DFT results

LAK on r2SCAN geometries run on Ge:C (Fd-3m, [C] = 6.8×10²⁰ cm⁻³, 1.56% of Ge sites), non-SOC calculation, ordered array of neutral impurities, host at its undoped r2SCAN lattice constants, conduction band edge defined at L (remark: the same calculation in HSE06 missed its lab check; other states lie between the host-like edges) finished: calculated doping-induced change in the separation of the host-like conduction and valence band edges = -0.075 eV
DFT-r2SCAN run on selenium-doped InP (F-43m) with a dopant concentration of 3.1×10²⁰ atoms/cm³ (1.56% of the phosphorus replaced), periodically repeated neutral impurity, at the pure host's r2SCAN+rVV10 lattice constants, SOC not included (remark: the same calculation in HSE06 missed its lab check) finished: calculated doping-induced change in the separation of the host-like conduction and valence band edges = -0.020 eV
HSE06 on r2SCAN geometries run on 4H-SiC (P63mc) with As on 6.25% of the Si sites (3.0×10²¹ cm⁻³), periodic array of neutral dopants, site beside 4 C (quasi-cubic), at the undoped r2SCAN lattice, site symmetry 3m, no spin-orbit coupling (remark: this method missed its lab check; another form is close in energy, and other methods may prefer it) finished: calculated doping-induced change in the separation of the host-like conduction and valence band edges = -0.117 eV
TASK on r2SCAN geometries run on nitrogen-doped SiGe (F-43m) with a dopant concentration of 8.7×10²⁰ atoms/cm³ (3.7% of the silicon replaced), ordered alloy supercell, periodic charge-neutral doping, pristine r2SCAN lattice constants, SOC not included (remark: not checked against measurements) finished: calculated doping-induced change in the separation of the host-like conduction and valence band edges = 0.023 eV
DFT-r2SCAN run on β-Ga2O3 (C2/m) with substitutional H_O at a concentration of 3.2×10²¹ cm⁻³ (5.56% of O sites), r2SCAN cell dimensions of the dopant-free crystal, periodic neutral dopants, site 3-fold coordinated by Ga (1 of these tetrahedral), local point group m, spin-orbit effects excluded (remark: not checked against measurements; another form is close in energy, and other methods may prefer it; its carriers are neither clearly free nor bound) finished: calculated doping-induced change in the separation of the host-like conduction and valence band edges = 0.512 eV
HSE06 on r2SCAN geometries run on InGaZnO4 (R3m) with Lu on 11.1% of the In sites (1.4×10²¹ cm⁻³), crystal with Ga and Zn in separate layers, periodic array of neutral dopants, at the undoped r2SCAN lattice, no spin-orbit coupling (remark: this method missed its lab check) finished: calculated doping-induced change in the separation of the host-like conduction and valence band edges = 0.129 eV
LAK on r2SCAN geometries run on β-Ga2O3 (C2/m) with Ta on 2.5% of the Ga sites (9.5×10²⁰ cm⁻³), periodic array of neutral dopants, site beside 6 O, at the undoped r2SCAN lattice, no spin-orbit coupling (remark: the same calculation in HSE06 missed its lab check) finished: calculated doping-induced change in the separation of the host-like conduction and valence band edges = 0.020 eV
TASK on r2SCAN geometries run on Al-substituted 4H-SiC (P63mc, 2.78% of C atoms replaced, dopant density 1.3×10²¹ cm⁻³), neutral dopant in a periodic supercell, quasi-cubic site with 4 Si neighbors, undoped r2SCAN lattice parameters, 3m site symmetry, without SOC (remark: not checked against measurements; another form is close in energy, and other methods may prefer it) finished: calculated doping-induced change in the separation of the host-like conduction and valence band edges = 0.251 eV